According to rev-vdW-DF2, Mo(N(CH3)2)4 adsorbed on Mo(110) precovered with 3.4 N(CH3)2 per nm² (1.75 nm² cell) has an intramolecular C–H bond length of the adsorbed species of 1.14 Å.